Simulation summary

| Compound | Space group | System | Method | Result |
|---|---|---|---|---|
| ordered Mg0.5Cd0.25Zn0.25O | P4/mmm, no. 123 | [110] axis strained uniaxially by +2% | DFT-PBE | unit-cell parameter a 4.495 Å; c lattice constant 4.419 Å; density ρ 5.403 g/cm³; average nearest-neighbour interatomic distance 2.209 Å; shortest Zn nearest-neighbour distance 2.209 Å; longest Zn–X distance (X = first-shell neighbor) 2.247 Å |
| GeSi2O6 | C222, no. 21 | +1% (001) biaxial strain | DFT (LDA) | unit-cell parameter a 5.162 Å; b-axis length 9.075 Å; c lattice constant 5.575 Å; density ρ 2.859 g/cm³; average nearest-neighbour interatomic distance 1.624 Å; shortest O nearest-neighbour distance 1.609 Å |
| V2Co21C6 | Fm-3m, no. 225 | - | DFT-PBE | unit-cell parameter a 10.29 Å |
| HgGeBr5Cl | - | 2D sheet | DFT-PBEsol | unit-cell parameter a 6.605 Å; b-axis length 6.742 Å; average nearest-neighbour interatomic distance 2.478 Å; separation of the outermost nuclei along the surface normal 3.020 Å |
| ordered ZnS0.875Se0.125 | P3m1, no. 156 | - | DFT-PBEsol | unit-cell parameter a 3.812 Å; c lattice constant 24.94 Å; density ρ 4.372 g/cm³; average nearest-neighbour interatomic distance 2.326 Å; shortest Se nearest-neighbour distance 2.392 Å; longest Se–X distance (X = first-shell neighbor) 2.437 Å |
| Ba2TiPbO6 | P4/mmm, no. 123 | 16 GPa | DFT-PBEsol | unit-cell parameter a 4.026 Å; c lattice constant 8.005 Å; density ρ 8.008 g/cm³; average nearest-neighbour interatomic distance 2.124 Å; shortest Pb nearest-neighbour distance 2.013 Å; longest Pb–X distance (X = first-shell neighbor) 2.130 Å |
| In2Ga3P5 | I-4m2 | - | DFT-PBE | unit-cell parameter a 4.010 Å; c lattice constant 28.59 Å; density ρ 4.288 g/cm³; average nearest-neighbour interatomic distance 2.448 Å |
| TaNb2WC2 | P3m1, no. 156 | - | DFT-PBE | unit-cell parameter a 3.117 Å; c lattice constant 19.53 Å; density ρ 11.61 g/cm³; average nearest-neighbour interatomic distance 2.172 Å; shortest W nearest-neighbour distance 2.139 Å; longest W–X distance (X = first-shell neighbor) 2.140 Å |